First-principles data

gaseous Rh(EtCp)(CO)⁻, anion of: carbonyl(ethylcyclopentadienyl)rhodium | ωB97M-V//ωB97X-D3(BJ) | ground-state spin multiplicity: 2
wurtzite GaN with Sc on 12.5% of the cation sites, stress-free, one quasi-random Ga42Sc6N48 cell | DFT-PBEsol (remark: not checked against measurements) | longitudinal sound speed along c at open circuit: 7.53 km/s
amorphous In-Ga-Zn oxide (In:Ga:Zn = 2:2:1), Ga atom (bonded to 5 O; 3.63 Å from the defect) at interstitial H (charge -1; as H on metal; nearest metals Ga at 1.7 Å, Zn at 1.7 Å, In at 3.0 Å, Ga at 3.0 Å and In at 3.2 Å) | HSE06 on r2SCAN geometries (remark: such values missed their lab check; a learned potential made the glass; usually not the lowest form at this charge; includes a lasting rearrangement of the glass) | quadrupole coupling C_Q of ⁷¹Ga: 17.1 MHz
monoclinic HfO2 [P21/c], Se replacing O, on the O site with 3 Hf neighbours at a mean 2.08 Å, net spin 0 μB at charge +6 and 1 μB at charge +5, in a metastable form at charge +5 | HISS (remark: it has rearranged away from the named sites; one charge is never the lowest (negative U); an unsure charge correction; the host also self-traps holes; such values missed their lab check) | vertical emission energy if radiative (hole capture at charge +5): 0.13 eV | vertical photoionization energy (hole release from charge +6): 4.02 eV
amorphous SiO2, one HCl molecule, at one cell's bottleneck, in a ring of 9 Si and 9 O atoms, centred 2.05 Å from the nearest atom of the undisturbed glass, closest contact H to O 1.70 Å | transition-state theory on r2SCAN+rVV10 (remark: not checked against measurements; a learned potential made the glass; may hold only below about 10^5 Pa; uncertain by an order of magnitude or more; a real film may be far more permeable) | log10 of the permeability in mol/(m s Pa) (that cell's, dilute gas, 25 °C): -37.6
5-atom Pt cluster on TiN(111) terminated by a complete O layer at the positions of the next N layer, lowest form found, unreacted with the surface | r2SCAN+rVV10 (remark: this method missed its lab check; rests on an intact structure that is metastable against reacting with the surface; an idealized termination) | binding energy per atom against isolated adatoms (positive if bound): 1.94 eV | energy per atom relative to the bulk metal: 2.38 eV | binding energy per atom against free atoms (positive if bound): 3.73 eV | energy to split into adsorbed clusters of 3 and 2 atoms: 3.30 eV
reaction Ti(CH3CH(CH2)CH3)Cl3* → Ti(CH3C(CH2)CH3)Cl3* + H* on Al-terminated γ-TiAl(110) | rev-vdW-DF2 (remark: this method puts whole depositions too far uphill) | reaction energy (each species adsorbed separately): 0.16 eV
Ir [Fm-3m], Be on Ir's site at the intrinsic stacking fault on (111) | DFT-r2SCAN (remark: not checked against measurements) | segregation energy (on the site nearest the fault plane, negative if bound): -0.342 eV
transfer of the cyclic C(CHCH3)CHCHCHCHCH ligand from adsorbed Ru(cyclo[C(CHCH3)CHCHCHCHCH])(CH2CHCHCH2) to the Ru(10-11) surface, giving Ru(CH2CHCHCH2)* and cyclo[C(CHCH3)CHCHCHCHCH]* | RPBE//rev-vdW-DF2 (remark: this method puts whole depositions too far uphill; a bond is so stretched that an adsorbate may be little more than its pieces) | reaction energy (each species adsorbed separately): -0.47 eV
the transition state of the gas-phase reaction MoOCl4 + Si(CH3)(OSiH3)3 → MoO(CH3)Cl3 + SiCl(OSiH3)3, singlet path; second reactant: a molecular model of a methyl; surface modeled: a low-k organosilicate | ωB97X-D3(BJ) | Si-Cl distance (forming bond): 2.75 Å | Si-Cl Mayer bond order (forming bond): 0.37
substitutional Cl on the O site in amorphous In-Ga-O (In:Ga = 1:1) | HISS (remark: a learned potential made the glass; not checked against measurements; some of its traps are shallow in r2SCAN, and may ionise in a larger cell) | standard deviation over sites of the transition level (+1/-1): 0.43 eV
Al(acac)Cl2(ads) on NiAl(110) terminated by a mixed Al/Ni layer, acac: acetylacetonate | optB88-vdW//rev-vdW-DF2 (remark: the same calculation in rev-vdW-DF2 missed its lab check on binding energies) | harmonic free energy of adsorption at 10 Pa (200 °C): 0.25 eV | harmonic free energy of adsorption at 10 Pa (300 °C): 0.53 eV | harmonic free energy of adsorption at 10 Pa (400 °C): 0.80 eV